Calculated properties

formula  symmetry  method  remark  bulk modulus B [GPa]
Ba$_{4}$MnCuSi$_{6}$  Fmm2  PBEsol  not the ground state  56
SrZn$_{2}$O$_{3}$  Immm  PBEsol  -  130